Computed values

When Sn4PbSeTe4 [Cm] is calculated with r2SCAN+rVV10 (remark: doubtful: it includes the strain energy of another functional's geometry), the energy of mixing from Pb5SeTe4 and Sn5SeTe4 in the C2/m structure is 1.999 meV/atom.